formula	symmetry	case	theory	remark	workfunction [eV]
CoFeTe2	P-4m2, tetragonal	two-dimensional structure, 2-layer slab	rev-vdW-DF2	doubtful	4.18
FeB-type TiSi	Pnma	(010) surface, 7.3 Å film	PBE	-	3.94